DFT results

clean (001) surface of anatase TiO2 with 3.1 O nm⁻² exchanged for Cl at a ratio of 2 Cl per O, in-plane supercell area: 1.28 nm2; r2SCAN+rVV10 (remark: a rebuilt layer, which a real surface needn't reach; the starting surface has a lower form); HOMO level of the slab's upper half relative to vacuum -8.38 eV; LUMO energy of the top half of the slab with respect to the vacuum level -5.74 eV